Computed values

a 5-layer stack of MoS2 in AbA CaC AcA CaC AbA stacking, sites lettered from the bottom, anions in capitals by r2SCAN+rVV10 (remark: not checked against measurements) -> energy of the conduction band bottom at 0.53 of the Γ-to-K line with the top-side vacuum level set to zero -4.468 eV, layer 1 contribution to the CBM (layers counted from the bottom) 5 %, layer 2 contribution to the CBM (layers counted from the bottom) 25 %, layer 3 contribution to the CBM (layers counted from the bottom) 39 %, layer 4 contribution to the CBM (layers counted from the bottom) 25 %, layer 5 contribution to the CBM (layers counted from the bottom) 5 %
α-cristobalite SiO2(101) with 4.9 single silanols per nm², reaction O-AlMe(OiPr)* → O-AlMe(OH)* + MeCH=CH2 (alkene elimination; following O-H* + AlMe2(OiPr) → O-AlMe(OiPr)* + CH4; the grafted Al is bonded to one O and one OH of the surface), 1.63 nm² cell by r2SCAN+rVV10 -> length of the shorter of the two newly formed O–H bonds in the product 0.96 Å, longer of the two new O-H bond distances in the product 0.96 Å
aqueous oxidation of the Si-H bond of Si(SiH3)(PH2)(OH)-H (a cluster model of silicon with phosphorus) by H2O2, 3 extra explicit H2O, [etchant] = 1 M, multistep oxidation, not the lowest path found by ωB97M-V/C-PCM//B3LYP-D4 (remark: this method missed its lab check; probably too high, as this functional overestimates saddles with a long O-O bond) -> free energy of activation ΔG_act (25 °C, max. rise from reactants or any prior minimum) 128.2 kJ/mol
orthorhombic Sb₂Se₃ (No. 62), Ge replacing Sb (GeSb), at the 4c position, 6 × Se at ⟨d⟩ = 2.95 Å, Δμ = 0 for every species exchanged, relative to its elemental phase by rev-vdW-DF2 with HSE06 band edges (remark: not checked against measurements) -> formation energy for E_F in the middle of the band gap 0.17 eV, q minimizing the formation energy E_f(q) at E_F = E_g/2 above the VBM -1 e